DFT results

Within HSE06 on r2SCAN geometries, a Zn atom (bonded to 5 O at 2.00 to 2.40 Å) in amorphous InGaZnO4 (cooled at 3 K/ps) (defect-free, quenched sample 5) (remark: such values missed their lab check; a learned potential made the glass) is found to have a nuclear quadrupole coupling constant C_Q of ⁶⁷Zn of -22.8 MHz.
Within LDA on r2SCAN+rVV10 geometries, a polar Pca2_1 ZrO$_2$(001) slab between two RhAl(110) electrodes held at the same potential (monodomain ferroelectric 8 cation layers thick, CsCl-phase RhAl strained to be commensurate with it, sharp interfaces, zero of polarization at cubic fluorite) (remark: not checked against measurements) is found to have an E$_z$ in the film (+z along the out-of-plane polarization) of 1.1 MV/cm.
Within ωB97M(2)//PBE0-D3(BJ), the gas-phase reaction B(nPr)Cl2 → BHCl2 + propene (remark: not checked against measurements) is found to have an enthalpy of reaction at 298 K of 135.1 kJ mol⁻¹.
a slab model of the orthorhombic Pca21 ZrO$_2$ (111) surface (free-standing, 5 cation layers) (polar along c, each face carrying 1 HCl per 46 Å² surface cell) was studied in r2SCAN+rVV10 (remark: not checked against measurements), where its parent-crystal ΔE vs. bulk monoclinic (P21/c) equals 34.8 meV per cation.